## (013) orthorhombic Sc6Au5 surface (Immm)
r2SCAN meta-GGA results
vacuum work function: 3.2 eV

## tetragonal ZnSiSb2 (I-42d)
HSE06, on the structure from r²SCANh, of the electrons alone, at long wavelengths results
HSE06 refractive index: 3.590
optical birefringence from the HSE06 hybrid functional: 0.030

## cubic TiAuGa (F-43m), temperature: 300, bands: hse06, carriers: holes, doping: 19
r²SCAN's bands fitted to HSE06's (with spin-orbit coupling) results
bandgap of the input band structure (HSE06 with SOC): 0.90 eV

## tetragonal Li14Mg4Cd2ZnSi7Te28 (I-4)
HSE06 hybrid DFT results
calculated band gap: 2.5 eV

## CoCrO3 (R-3), (10-14) surface
r2SCAN meta-GGA results
surface formation energy: 2.0 J/m2

## cubic LiMg4Cu4Ge4 (P-43m)
DFT (PBEsol) results
ΔE_f: -0.2 eV per atom

## Rb3CuO3 (P21/c), temperature: 300
Boltzmann equation in r²SCAN+U results
average lattice thermal conductivity at 300 K (r2SCAN+U): 0.85 W/m·K
lowest directional κ_L at 300 K (r2SCAN+U, phonon BTE): 0.62 W/m·K
r2SCAN+U Boltzmann-transport phonon thermal conductivity anisotropy factor (highest/lowest direction) at T = 300 K: 1.63
average frequency-normalised phonon broadening at 300 K from r2SCAN+U Boltzmann transport calculations: 5.10 %
relative contribution of phonon coherences to the lattice thermal conductivity at 300 K (BTE, r2SCAN+U): 35.00 %

## tetragonal CuCd2InS4 (I-4)
r²SCAN+rVV10 results
volume: 23 Å³ per atom

## monoclinic Ca2Ti3O8 (C2/m)
PBE0 results
ε(0): 44

## LiSiC (P-3m1)
r2SCAN meta-GGA results
magnetic moment per atom: 0.0 μB/atom

## ZnTe (P6422), (10-12) surface
r²SCAN+rVV10 results
surface formation energy: 0.4 J/m2
measured: ZnTe (F-43m): surface energy = 0.56 J/m² ((110) face, fracture energy, fracture experiments)

## monoclinic RbSbS2 (Cc)
DD-r²SCANH with spin-orbit coupling results
calculated band gap: 3.4 eV

## RaSnF6 (R-3), temperature: 300
Boltzmann equation in the hybrid HSE06 results
HSE06 lattice thermal conductivity κ_lat at 300 K, averaged over x, y and z: 1.08 W/m·K
lowest principal lattice thermal conductivity (LTC) at 300 K from an HSE06 phonon BTE calculation: 1.03 W/m·K
ratio of κ_L along the most conductive direction to that along the least conductive at 300 K (Boltzmann transport, HSE06): 1.15
mean ratio of phonon linewidth to phonon frequency at 300 K from the Boltzmann equation with HSE06 force constants: 6.23 %
wave-like tunneling fraction of κ_L at 300 K from the Boltzmann transport equation with HSE06: 21.39 %

## monoclinic Ag2CuO4 (Pc)
r²SCAN+U with the gap of HSE06, with independent particles results
film k at 365 nm: 1.90
film refractive index at 365 nm: 3.40

## hexagonal Sr3Mg6Sn2Si3 (P63/m)
r2SCAN meta-GGA results
calculated band gap: 0.4 eV

## (21-31) rhombohedral Li2Ca2Cu3Zn12 surface (R-3m)
r2SCAN meta-GGA results
surface formation energy: 1.1 J/m2